DFT results

- low-density amorphous InGaZnO$_4$ (5.24 g/cm³), O atom (bonded to 1 In, 1 Ga and 2 Zn; 3.99 Å from the defect) at interstitial H (charge -1; as a hydroxyl; nearest metals Zn at 2.7 Å, In at 2.8 Å, Ga at 2.8 Å, In at 3.0 Å and Zn at 3.1 Å): r2SCAN meta-GGA (remark: such values missed their lab check; a learned potential made the glass; metals trap two of the electrons, and in HSE06 such forms are almost never as stable as charge +1; includes a lasting rearrangement of the glass) quadrupole coupling C_Q of ¹⁷O 1.41 MHz, field-gradient asymmetry η 0.84